DFT results

r2SCAN meta-GGA run on scandium hafnium niobium carbide (ScHf2NbC4) (P2/m) finished: second-order elastic constant C11 = 491 GPa, second-order elastic constant C12 = 116 GPa, second-order elastic constant C13 = 123 GPa, second-order elastic constant C22 = 484 GPa, second-order elastic constant C23 = 122 GPa, second-order elastic constant C33 = 475 GPa
r2SCAN meta-GGA run on Ba3SrNb2O9 (P63/m) finished: second-order elastic constant C11 = 164 GPa, second-order elastic constant C12 = 76.4 GPa, second-order elastic constant C13 = 63.0 GPa, second-order elastic constant C33 = 104 GPa, second-order elastic constant C44 = 38.2 GPa
r2SCAN meta-GGA run on Ni6Pt (C2/m) finished: second-order elastic constant C46 = -17.6 GPa
r2SCAN meta-GGA run on Sm2O2(CN2) (P-3m1) finished: second-order elastic constant C11 = 184 GPa, second-order elastic constant C12 = 89.6 GPa, second-order elastic constant C13 = 86.2 GPa, second-order elastic constant C33 = 221 GPa, second-order elastic constant C44 = 7.8 GPa, second-order elastic constant C14 = -2.8 GPa
r2SCAN meta-GGA run on ScNiIrIn (F-43m) finished: second-order elastic constant C11 = 162 GPa, second-order elastic constant C12 = 159 GPa, second-order elastic constant C44 = 85.2 GPa
r2SCAN meta-GGA run on intermetallic TiCoNiZn (F-43m) finished: second-order elastic constant C11 = 239 GPa, second-order elastic constant C12 = 136 GPa, second-order elastic constant C44 = 118 GPa
r²SCAN+U run on barium zinc manganese fluoride (BaZnMnF7) (P2_1/c) finished: second-order elastic constant C46 = -6.6 GPa
r2SCAN meta-GGA run on intermetallic MgRh3In3 (R-3m) finished: second-order elastic constant C11 = 211 GPa, second-order elastic constant C12 = 88.1 GPa, second-order elastic constant C13 = 83.7 GPa, second-order elastic constant C33 = 263 GPa, second-order elastic constant C44 = 47.4 GPa, second-order elastic constant C14 = 16.3 GPa
r2SCAN meta-GGA run on ordered Mg0.75Cd0.125Zn0.125O (P4/mmm) finished: second-order elastic constant C11 = 278 GPa, second-order elastic constant C12 = 112 GPa, second-order elastic constant C13 = 108 GPa, second-order elastic constant C33 = 281 GPa, second-order elastic constant C44 = 119 GPa, second-order elastic constant C66 = 122 GPa
r²SCAN+rVV10 run on C20H12FeN8Pt (P-1) finished: second-order elastic constant C11 = 80.6 GPa, second-order elastic constant C12 = 62.2 GPa, second-order elastic constant C13 = 2.5 GPa, second-order elastic constant C22 = 76.2 GPa, second-order elastic constant C23 = 2.0 GPa, second-order elastic constant C33 = 40.6 GPa
r2SCAN meta-GGA run on Zr6Zn23C (Fm-3m) finished: second-order elastic constant C11 = 164 GPa, second-order elastic constant C12 = 93.7 GPa, second-order elastic constant C44 = 80.1 GPa
r2SCAN meta-GGA run on intermetallic BaLaIn2 (P4/mmm) finished: second-order elastic constant C11 = 45.0 GPa, second-order elastic constant C12 = 30.3 GPa, second-order elastic constant C13 = 29.2 GPa, second-order elastic constant C33 = 51.1 GPa, second-order elastic constant C44 = 26.3 GPa, second-order elastic constant C66 = 33.3 GPa
r2SCAN meta-GGA run on LaFe2Si (R-3m) finished: second-order elastic constant C11 = 222 GPa, second-order elastic constant C12 = 71.1 GPa, second-order elastic constant C13 = 43.3 GPa, second-order elastic constant C33 = 134 GPa, second-order elastic constant C44 = 17.4 GPa, second-order elastic constant C14 = -0.8 GPa
r2SCAN meta-GGA run on CuScTeO6 (P42nm) finished: second-order elastic constant C11 = 236 GPa, second-order elastic constant C12 = 156 GPa, second-order elastic constant C13 = 124 GPa, second-order elastic constant C33 = 371 GPa, second-order elastic constant C44 = 91.1 GPa, second-order elastic constant C66 = 167 GPa
r2SCAN meta-GGA run on intermetallic Zn3Al2 (R-3m) finished: second-order elastic constant C11 = 120 GPa, second-order elastic constant C12 = 48.8 GPa, second-order elastic constant C13 = 84.8 GPa, second-order elastic constant C33 = 125 GPa, second-order elastic constant C44 = 65.1 GPa, second-order elastic constant C14 = 15.4 GPa
r2SCAN meta-GGA run on NaCu2(SeO4)2(OH)2 (C2/m) finished: second-order elastic constant C44 = 28.2 GPa, second-order elastic constant C55 = 29.1 GPa, second-order elastic constant C66 = 27.0 GPa, second-order elastic constant C15 = 6.6 GPa, second-order elastic constant C25 = 8.4 GPa, second-order elastic constant C35 = -1.3 GPa
r2SCAN meta-GGA run on SrCa2IrO5 (Immm) finished: second-order elastic constant C44 = 77.9 GPa, second-order elastic constant C55 = 63.7 GPa, second-order elastic constant C66 = 18.9 GPa
r2SCAN meta-GGA run on HfFe2P2 (P-3m1) finished: second-order elastic constant C11 = 213 GPa, second-order elastic constant C12 = 78.2 GPa, second-order elastic constant C13 = 77.7 GPa, second-order elastic constant C33 = 274 GPa, second-order elastic constant C44 = 90.8 GPa, second-order elastic constant C14 = 26.4 GPa
r²SCAN+U run on V7(PO4)6 (P-1) finished: second-order elastic constant C11 = 330 GPa, second-order elastic constant C12 = 71.7 GPa, second-order elastic constant C13 = 75.1 GPa, second-order elastic constant C22 = 225 GPa, second-order elastic constant C23 = 95.8 GPa, second-order elastic constant C33 = 155 GPa
r²SCAN+rVV10 run on strontium phosphide (SrP) (P-62m) finished: second-order elastic constant C11 = 87.2 GPa, second-order elastic constant C12 = 34.6 GPa, second-order elastic constant C13 = 28.4 GPa, second-order elastic constant C33 = 90.0 GPa, second-order elastic constant C44 = 33.1 GPa
r2SCAN meta-GGA run on RhSi4P4 (P1) finished: second-order elastic constant C24 = 11.4 GPa, second-order elastic constant C25 = 19.4 GPa, second-order elastic constant C26 = 14.9 GPa, second-order elastic constant C34 = 1.1 GPa, second-order elastic constant C35 = 1.0 GPa, second-order elastic constant C36 = -5.7 GPa
r²SCAN+U run on Mn11Ta4O21 (P-3c1) finished: second-order elastic constant C11 = 242 GPa, second-order elastic constant C12 = 140 GPa, second-order elastic constant C13 = 99.6 GPa, second-order elastic constant C33 = 232 GPa, second-order elastic constant C44 = 43.7 GPa, second-order elastic constant C14 = -7.0 GPa
r2SCAN meta-GGA run on Y5Pd2Sb (I4/mcm) finished: second-order elastic constant C11 = 96.9 GPa, second-order elastic constant C12 = 56.0 GPa, second-order elastic constant C13 = 62.4 GPa, second-order elastic constant C33 = 79.5 GPa, second-order elastic constant C44 = 38.3 GPa, second-order elastic constant C66 = 24.1 GPa
r²SCAN+rVV10 run on CsSmCdSe3 (Cmcm) finished: second-order elastic constant C44 = 9.3 GPa, second-order elastic constant C55 = 23.1 GPa, second-order elastic constant C66 = 16.3 GPa